Calculated properties

compound; theory; largest spin moment on one atom [μB]
cubic manganese hexafluorozirconate; r2SCAN+rVV10; 4.433